Simulation summary

| Formula | Space group | System | Theory | Result |
|---|---|---|---|---|
| ZnSiN2 | R3m | - | PET-MAD-S 1.6+D3(BJ) (machine-learned potential) | frequency of the lowest Γ-point optical mode (negative values denote imaginary frequencies) 180.9 1/cm |
| K3Re2OBr10 | I4/mmm | -3% [001] uniaxial strain | PBE | net spin moment 0.2 μB per atom |
| InBAsSb | R3m | - | r2SCAN+rVV10 | mean atomic volume 21 Å^3/atom |
| Ni3Cu3Si2 | R-3m | - | LDA (VWN) | mean density of states in a window of roughly ±0.2 eV centred on E_F 0.411 states/eV per atom |